r2SCAN + T-matrix and Boltzmann transport gives gold in an interstitial position (Au_i) in diamond-cubic germanium (charge +1, no free-carrier scattering, 1e20 defects/cm³, 300 K, relaxation-time approximation) (remark: this method missed its lab check on dopants that give free carriers; rough, as an atom is too loosely held to be harmonic) a vibrational frequency below which modes carry 50% of the phonon heat flux of 0.85 THz and a phonon mean free path at 50% cumulative thermal conductivity of 620 nm.
HSE06 on r2SCAN geometries gives an O atom (bonded to 2 In and 2 Zn; 3.49 Å from the defect) at an O vacancy holding one H (charge -1; as H on metal; the missing O was bonded to 1 Ga and 2 Zn; nearest metals Zn at 1.6 Å, Zn at 1.7 Å, Zn at 2.1 Å, Zn at 2.2 Å and Zn at 3.3 Å) in non-crystalline In–Ga–Zn oxide with [In]:[Ga]:[Zn] = 1:1:4 (remark: such values missed their lab check; a learned potential made the glass; it may ionize in a larger cell; metals trap two of the electrons, and in HSE06 such forms are almost never as stable as charge +1; includes a lasting rearrangement of the glass) an electric quadrupole coupling constant C_Q of the O-17 nucleus of -1.99 MHz.
RPBE on r2SCAN geometries predicts that iron diffusion via vacancies in iridium [Fm-3m] (on Ir's site, paired with a vacancy of Ir) (remark: the same calculation in r2SCAN missed its lab check on differences between solutes) has a diffusion activation energy at the equilibrium vacancy concentration of 3.78 eV and an activation energy of diffusion at a fixed vacancy concentration of 2.30 eV.
CCSD(T)//ωB97X-D3(BJ) predicts that the gas-phase dissociative electron attachment e⁻ + ZnMe(GeH3) → ZnMe + GeH3⁻ (remark: not checked against measurements) has a minimum energy thermochemically required for the reaction at 0 K of 1.37 eV.
r2SCAN+rVV10 gives a C atom (in C13H17HfO; bonded to 3 C and Hf; one of 2 alike) of reacted Hf(MeCp)2Me(OMe) (split into C13H17HfO (on Ru) and CH3 (on Ru)) on bare Ru(0001) surface (coverage 0.63 per nm²) (remark: other products may be lower) a minimum C–C bond length of 1.42 angstrom, a largest bonded C–C distance of 1.49 angstrom, an internuclear distance of the carbon-hafnium bond of 2.63 angstrom and a vertical distance above the highest heavy atom of the adsorbate-free surface of 3.5 angstrom.
DFT (PBEsol) predicts that cluster of 3 Cu atoms on Si(111) terminated by a single H on each top Si atom (lowest form found, unreacted with the surface) (remark: the same calculation in r2SCAN+rVV10 missed its lab check; an atom lies within the surface; includes the cost of raising sunken adatoms to the surface; rests on an intact structure that is metastable against reacting with the surface) has a binding energy per atom relative to isolated adatoms (positive = bound) of -0.08 eV and a ΔE for detaching one adatom to infinite separation on the surface of 0.54 eV.
r2SCAN+rVV10 predicts that dicobalt hexacarbonyl tert-butylacetylene adsorbed on hydroxylated α-Al2O3(0001), with 15.3 bridging OH per nm² (coverage 0.73 per nm², intact) has a net atoms-in-molecules (Bader) charge on the adsorbate of -0.03 e and an E_vac(after adsorption) − E_vac(before adsorption) of 0.29 eV.
RPBE//r2SCAN+rVV10 gives a full inhibitor layer of (dimethylamino)trimethylsilane (bound by SiMe3(NMe2) → SiC5H14N* + ½ H2) on bare Cu(100) (1.01 nm² cell, 2.0 molecules per nm²) (remark: r2SCAN+rVV10 missed its lab check on layers' densities and losses; the full layer is unfavourable at 200 °C and 100 Pa) a reaction energy per molecule, averaged over the layer of 1.70 eV and a reaction energy for returning the most weakly bound molecule to the layer of 1.90 eV.
r2SCAN+rVV10 predicts that a short-circuited TiN(111)/Ga0.67Sc0.33N(0001)/TiN(111) capacitor with a wurtzite film and Ti-terminated electrodes (8 cation planes thick, ordered alloy with zigzag chains of the rarer cation, rock-salt TiN strained to fit the film, single domain, at the interface that the polarization points toward) (remark: not checked against measurements; an interface reacted; the film reconstructed here) has an areal density of Sc(film)–Ti(electrode) contacts of 10.6 per nm², a closest Sc(film)···Ti(electrode) contact of 3.00 angstrom and a mean interfacial bond length between film Sc and electrode Ti of 3.02 angstrom.
r2SCAN-D4/SMD//B3LYP-D4 gives the aqueous cleavage of the In-O bond of In(OH)2(H2O)-OSn(OH)3 (a cluster model of an oxide of In, Ga, Zn or Sn, such as IGZO or ITO) by HF (3 further explicit waters, etchant at 1 mol/L, a path on which the metal first binds the new group) (remark: this method missed its lab check; the metal has fewer neighbors than in many solids, so may react far more easily than its film; the metal may hold too few waters; ωB97M-V's barriers on metals are below measured ones; forms with a further bridge, which can be much lower, were left out) a maximum Gibbs energy rise from the reactants or any minimum to a later transition state at 25 °C of 43.9 kJ mol⁻¹ and a log10 of the Eyring rate constant per bond (s⁻¹) at 25 °C and 1 M etchant of 5.1.
HISS + one-dimensional multiphonon theory with HSE06 coupling gives a molybdenum-on-zirconium substitution (MoZr) in monoclinic zirconium(IV) oxide (net spin 1 μB at charge +1 and 2 μB at charge 0) (remark: the host also self-traps holes; from an extrapolated curve; such values missed their lab check badly, and real capture can be far faster) a hole capture cross section by direct multiphonon emission at 300 K for the defect in charge state 0 of 1.1e-22 cm².
LC-ωPBE-D3(BJ)/SMD//B3LYP-D4 predicts that the aqueous cleavage of the Si-Cl bond of SiCl3-Cl by water (helped by HF) (3 further explicit waters, etchant at 1 mol/L, a second alternative to the lowest path found, associative path) (remark: this method missed its lab check) has a maximum Gibbs energy rise from the reactants or any minimum to a later transition state at 25 °C of 61.3 kJ mol⁻¹.
r2SCAN-D4/SMD//B3LYP-D4 predicts that the cleavage of the Ga–Sb bond by HBr in water for the GaCl2(H2O)-SbH2 cluster model of GaSb (3 further explicit waters, etchant at 1 mol/L, its parts already together, a path on which the metal first binds the new group) (remark: this method missed its lab check; the metal has fewer neighbors than in many solids, so may react far more easily than its film; the metal may hold too few waters; ωB97M-V's barriers on metals are below measured ones) has a maximum Gibbs energy rise from the reactants or any minimum to a later transition state at 25 °C of 67.9 kJ mol⁻¹ and a log10 of the per-bond transition state theory rate in s⁻¹ at 25 °C with 1 M preformed etchant complex of 0.9.
LAK gives Al2NiSc [Cmcm] (remark: not checked against measurements) an areal ballistic conductance for transport normal to the (111) plane of 0.521 ×10¹⁵ S/m² and a ballistic conductance per area, mean over all planes of 0.471 ×10¹⁵ S/m².
DFT (r2SCAN) gives an O atom (bonded to 1 Ga and 3 Zn; 2.94 Å from the defect) at interstitial H (charge -1; as H on metal; nearest metals Zn at 1.8 Å, Zn at 2.0 Å, Ga at 2.0 Å, Ga at 2.8 Å and Zn at 3.1 Å) in a-InGaZnO4 (cooling rate 3 K/ps) (remark: such values missed their lab check; a learned potential made the glass; usually not the lowest form at this charge) an electric quadrupole coupling constant C_Q of the O-17 nucleus of -3.12 MHz and a quadrupole asymmetry parameter η of 0.17.
r2SCAN+rVV10//rev-vdW-DF2 predicts that O3 adsorbed on the Rh(111) surface precovered with 2.0 × 10^14 CH2CHCH2/cm² (1.01 nm² cell) (remark: the same calculation in rev-vdW-DF2 missed its lab check on clean surfaces; a stray imaginary mode, so a lower structure may lie near; an adsorbed state may be short-lived; it may split as it lands; the slab's lower magnetic state isn't used) has an adsorption energy E_ads (negative = bound) of -3.32 eV.
HSE06 on r2SCAN geometries predicts that an In atom (bonded to 5 O; 3.21 Å from the defect) at interstitial H (charge -1; as H on metal; nearest metals In at 1.8 Å, Ga at 2.7 Å, Ga at 2.7 Å, Zn at 2.8 Å and Zn at 2.9 Å) in non-crystalline In–Ga–Zn oxide with [In]:[Ga]:[Zn] = 1:3:2 (remark: such values missed their lab check, which had only other elements; a learned potential made the glass; usually not the lowest form at this charge) has a ¹¹⁵In NMR quadrupolar coupling parameter C_Q of 286 MHz.
RPBE predicts that regular Si-O bond near the a-ZrO2/a-SiO2 interface (1.4 Å into the amorphous SiO2 from interface 1, total charge 0, reaction: Si-O + H2 → Si-H + H-O) (remark: one path at one site in one model; not checked against measurements) has a forward activation energy of 3.87 eV.
CCSD(T)//ωB97X-D3(BJ) predicts that ion-pair production in the gas phase (e + Al(CF3)Cl → AlCl⁺ + CF3⁻ + e) (remark: not checked against measurements) has a minimum energy thermochemically required for the reaction at 0 K of 8.74 eV.
rev-vdW-DF2 gives the reaction Mo(C6H6)2* → Mo(cyclo[CCHCHCHCHCH])(C6H6)* + H* on Mo(110) precovered with 11.4 O per nm² (1.75 nm² cell) (remark: this method missed its lab check on clean surfaces' barriers; the layer has a lower arrangement that the search missed; the barrier may be too high, as the path starts above the reactants' lowest state; the layer rearranges into a higher form than its reference, and a lower one may exist) an ETS relative to the gas-phase reactant of -0.58 eV.
a mean-field microkinetic model on RPBE//rev-vdW-DF2 (worse than guessing on published processes) predicts that the Ni(acac)2/SiH3N(CH3)2 thermal ALD process for NiSi2 on Si-terminated NiSi2(111) (doses: 10 Pa for 2 s then 100 Pa for 10 s, with 5 s purges, acac: acetylacetonate) (remark: this model missed its lab check; the model has no sink for the precursor's carbon, so any that stays limits growth; saturation is unsure, as dense layers rebuild the surface; no growth of NiSi2; that may be false, as this functional puts deposition too far uphill) has a net Ni deposition per ALD cycle at 100 °C of 0.00 atoms/nm², a net Si deposition per ALD cycle at 100 °C of 0.00 atoms/nm², a net Ni deposition per ALD cycle at 200 °C of 0.00 atoms/nm², a net Si deposition per ALD cycle at 200 °C of 0.00 atoms/nm², a net Ni deposition per ALD cycle at 300 °C of 0.00 atoms/nm² and a net Si deposition per ALD cycle at 300 °C of 0.00 atoms/nm².
DFT (r2SCAN) gives SiGe:Ga (F-43m, N_Ga = 8.7×10²⁰ cm⁻³, 3.7% of Si sites) (ordered alloy, periodic array of neutral dopants, at the undoped r2SCAN lattice) (remark: the same calculation in HSE06 missed its lab check) a change in m_opt with SOC relative to without SOC (undoped host, RBA, matched hole density) of 8 %.
rev-vdW-DF2//r2SCAN+rVV10 predicts that the reaction BH3(g) + H* → BH2* + H2(g) (exchange with a surface group; the two bonds swap partners) at a surface Si atom on Si(001)-(2×1):H with a single Ge atom directly beneath the reaction site (2.36 nm² cell) (remark: not checked against measurements; other bonds change too) has a reaction energy ΔE, separated reactants → separated products of -0.25 eV.
HSE06 (relaxed in HSE06) predicts that one added water molecule (whole or as two hydroxyls) in amorphous In2O3 (at a site beside a void where it rests at charge 0 as two hydroxyls, with O bonded to In at 2.16 Å, In at 2.29 Å, In at 2.31 Å, and O bonded to In at 2.12 Å, In at 2.24 Å, In at 2.63 Å) (remark: a learned potential made the glass; not checked against measurements, and a related check on crystals missed; one site in one model) has a dissociation energy ΔE_diss (intact molecule → two hydroxyls) of -0.85 eV.
DFT (r2SCAN) predicts that mode I cleavage on (10-10) in carborundum [P6_3mc] (4H polytype, cut between atomic planes 0.89 Å apart, with Si and C outermost on both sides) has an energy per unit area to pull the two half-crystals rigidly apart by 1.05 Å of 4.862 J m⁻², an energy per unit area to pull the two half-crystals rigidly apart by 1.4 Å of 6.187 J m⁻², an energy per unit area to pull the two half-crystals rigidly apart by 1.9 Å of 7.237 J m⁻², an energy per unit area to pull the two half-crystals rigidly apart by 2.6 Å of 7.456 J m⁻², an energy per unit area to pull the two half-crystals rigidly apart by 3.6 Å of 7.536 J m⁻² and an unrelaxed W_sep at large separation of 7.576 J m⁻².
PBE0-D3(BJ)//ωB97X-D3(BJ) gives the process e⁻ + Rh(O2CH)3 → Rh(O2CH)2 + O2CH⁻ (dissociative attachment, gas phase) (remark: not checked against measurements) a minimum energy thermochemically required for the reaction at 0 K of -0.50 eV.
LC-ωPBE-D3(BJ)/SMD//B3LYP-D4 with no outer waters gives the aqueous conversion of [La(HPO4)(H2O)8]⁺ (capped square antiprismatic, singlet, ligand bound by 1 phosphoryl O, protonated at phosphoryl O) to [La(HPO4)(H2O)7]⁺ (dodecahedral, singlet, ligand bound by 1 phosphoryl O, protonated at phosphoryl O) (balanced by liquid water; ligand, in any protonation state: phosphate) (remark: not checked against measurements) a ΔG°(25 °C) of -4.7 kJ mol⁻¹.
r2SCAN+rVV10 predicts that the etch step *Pt + *F → PtF(g) (the Pt is an adatom, and takes F from the terrace) on Pt(111) with 0.9 F per nm² on its terrace (1.07 nm² cell) (remark: not checked against measurements; another form of the site takes a further ligand with no barrier; its electronic state is in doubt; the saddle may be that of another motion) has a reaction barrier of 0.22 eV and an activation energy of the reverse reaction, measured from the adsorbed products of 1.10 eV.
RPA@PBEsol//r2SCAN+rVV10 predicts that HCl adsorbed on the clean Al(111) surface (coverage 0.91 per nm², intact) (remark: not checked against measurements; at best metastable, as a reacted form is lower in r2SCAN+rVV10) has an adsorption energy (negative if bound) of -0.07 eV.
CCSD(T)//ωB97X-D3(BJ) gives the gas-phase dissociative electron attachment e⁻ + ZnEt(OH) → Zn(OH) + C2H5⁻ (remark: not checked against measurements) a minimum energy thermochemically required for the reaction at 0 K of 3.34 eV.
rev-vdW-DF2 gives the reaction SiBr3* → SiBr2* + Br* on Si-terminated C49-TiSi2(021) (axes a < c < b) (remark: not checked against measurements) a reaction energy for separately adsorbed reactants and products of -0.76 eV.
RPBE//rev-vdW-DF2 gives the reaction Al(iPr-amd)Cl2* → Al(iPr-amd)Cl* + Cl* on Al/Ni-terminated NiAl(110) (iPr-amd: N,N'-diisopropylacetamidinate) (remark: the reactant is unbound in this method, so this means little) an activation energy from the adsorbed reactant of 0.11 eV.